{"formula": "stannite Cu2CdSnS4", "sg": "I-42m", "case": "Mo substituting for Sn, 1 in 5", "xc": "DFT (PBEsol)", "energy of substitution [eV]": 0.76}
{"formula": "paraguanajuatite (dibismuth triselenide)", "case": "aluminum dopant on a bismuth site, 1 in 14", "xc": "rVV10", "energy of substitution [eV]": -0.55}
{"formula": "Zr₈N₃O₂", "sg": "C2/m", "case": "hafnium dopant on a zirconium site (next to 2 N and 2 O), 1 in 16", "xc": "GAM", "remark": "doubtful: it includes the strain energy of another functional's geometry", "energy of substitution [eV]": 0.12}
{"formula": "Pd₉CuZn₂", "sg": "P4/mmm", "case": "aluminum dopant on a zinc site, 1 in 8", "xc": "r²SCAN-L", "remark": "doubtful: it includes the strain energy of another functional's geometry", "energy of substitution [eV]": -1.03}
{"formula": "Sc5InN6", "sg": "P2/m", "case": "Mg substituting for Sc (site 3 of 3), 1 in 10", "xc": "DFT-LDA", "remark": "doubtful: it includes the strain energy of another functional's geometry", "energy of substitution [eV]": 3.74}
{"formula": "Ca2LaAl9", "sg": "R-3m", "case": "Sr substituting for La, 1 in 4", "xc": "MACE-MPA-0 (machine-learned potential)", "energy of substitution [eV]": 0.81}
{"formula": "SrBi₂O₄", "sg": "C2/m", "case": "potassium dopant on a strontium site, 1 in 4", "xc": "rVV10", "energy of substitution [eV]": 4.59}
{"formula": "WP4", "sg": "C2/c", "case": "Te substituting for P (next to 2 P and 2 W), 1 in 24", "xc": "r²SCAN+SOC", "remark": "doubtful: it includes the strain energy of another functional's geometry", "energy of substitution [eV]": 2.39}
{"formula": "α-tin(II) oxide", "case": "silicon dopant on a tin site, 1 in 16", "xc": "optB88-vdW", "remark": "doubtful: it includes the strain energy of another functional's geometry", "energy of substitution [eV]": 0.05}
{"formula": "Cd2HfSnO6", "sg": "R3", "case": "Al substituting for Sn, 1 in 4", "xc": "PET-OMat-S+D3(BJ) (machine-learned potential)", "energy of substitution [eV]": -1.68}
{"formula": "BaAu₄Bi", "sg": "F4̄3m", "case": "silver dopant on a gold site, 1 in 16", "xc": "PET-MAD-S 1.6 (machine-learned potential)", "energy of substitution [eV]": 0.11}
{"formula": "Ca2In8Sn", "sg": "Cmmm", "case": "Pb substituting for In (site 3 of 3), 1 in 24", "xc": "PET-OMAD-S (machine-learned potential)", "energy of substitution [eV]": 0.06}